Calculated properties

1. pristine β-Si3N4(0001), surface Si atom (bonded to 3 N, and to O of the adsorbate; 0.3 Å below the adsorbate-free surface's top heavy atom; Si-N 1.70 to 1.76 Å, Si-adsorbate O 1.77 Å) beside intact adsorbed CO2, adsorption density 0.67 nm⁻²: r2SCAN ΔSCF on r2SCAN+rVV10 geometries (remark: its lab check passed, but had no case like this; the surface is metastable, as it has a lower form) Si 2p3/2 binding energy (referenced to the vacuum level of the adsorbate-free surface, calibrated to one measured line) 108.64 eV, Si 2p3/2 core-level shift with respect to the substrate line 1.83 eV, Si 2p3/2 XPS shift due to initial-state effects, measured from the substrate's own peak 1.76 eV, final-state (screening) contribution to the Si 2p3/2 binding energy shift from the substrate line 0.07 eV